TPSS gives WN (tungsten mononitride) (P63/mmc, no. 194) a density of electronic states g(E) within roughly 0.2 eV on either side of the Fermi level of 0.321 states/eV per atom.

WC gives ordered Hf0.5Zr0.5W2 (F-43m, no. 216) a density of electronic states g(E) within roughly 0.2 eV on either side of the Fermi level of 0.438 states/eV per atom.

GGA-PBE gives AgO (argentic oxide) (P42/mmc, no. 131) a density of electronic states g(E) within roughly 0.2 eV on either side of the Fermi level of 0.431 states/eV per atom and a mean magnitude of the group velocity on the Fermi surface of 3.669 10⁵ m/s.

r²SCAN gives ZrMoS4 (P-6m2, no. 187) (remark: doubtful) a density of electronic states g(E) within roughly 0.2 eV on either side of the Fermi level of 0.146 states/eV per atom.

PBE+D3(BJ) predicts that GeSSe (P21/m, no. 11) (remark: doubtful) has a density of electronic states g(E) within roughly 0.2 eV on either side of the Fermi level of 0.115 states/eV per atom.

GGA-PBEsol predicts that MnFeCoNi (P3m1) has a density of electronic states g(E) within roughly 0.2 eV on either side of the Fermi level of 1.290 states/eV per atom, a mean magnitude of the group velocity on the Fermi surface of 2.497 10⁵ m/s, a spin polarisation near the Fermi level of -20.15 %, an unscreened plasma energy averaged over polarisation directions of 5.106 eV, an in-plane Drude plasma frequency of 5.432 eV and a c-axis unscreened plasma energy of 4.383 eV.

GGA-PBE gives TmNi2B2C (thulium nickel borocarbide) (I4/mmm, no. 139) (+4.5% shear strain between [001] and [100]) a density of electronic states g(E) within roughly 0.2 eV on either side of the Fermi level of 1.362 states/eV per atom, a spin polarisation near the Fermi level of -77.69 %, a largest on-site spin moment of 1.422 μ_B, an E(ε) − E(0) of 4.229 meV atom⁻¹ and a stress in shear of 2.769 GPa.

AM05 gives CaLi2 (Fd-3m, no. 227) (at 1.5 GPa) a density of electronic states g(E) within roughly 0.2 eV on either side of the Fermi level of 0.805 states/eV per atom.